Computed values

Calculations on orthorhombic LaAg₂Au₂ (Immm, no. 71) with r²SCAN+SOC (remark: doubtful: the cell and its end members may not have kept one structure) yield an E_mix (ref. LaAu₄ and LaAg₄, both I4/mmm) of -49.88 meV atom⁻¹.
With PBEsol, we obtain for orthorhombic LaAg₃Au (Imm2, no. 44) (remark: doubtful: the cell and its end members may not have kept one structure) an E_mix (ref. LaAu₄ and LaAg₄, both I4/mmm) of -22.36 meV atom⁻¹.